{"formula": "N_O near the a-SiO2/a-InGaZnO4 interface", "case": "6.5 Å into the amorphous InGaZnO4 from interface 1", "xc": "HISS", "remark": "one site in one model; a metastable level in HSE06; includes a wider rearrangement of the stack; its depth differs with its charge; the same calculation in HSE06 missed its lab check", "+1/0 CTL referenced to the VBM of amorphous InGaZnO4 [eV]": 2.37}